DFT results

a free-standing (100) film of 6 cation layers cut from cubic (fluorite, Fm-3m) CeO2, with 1 × (3 O replaced by 2 N) on each face per 29 Å² cell; one-shot HSE06 on r2SCAN+rVV10 orbitals and geometries (remark: this method missed its lab check; the k-mesh can miss a band edge); ionisation energy I from bulk E_v (mean of top and bottom faces): 6.18 eV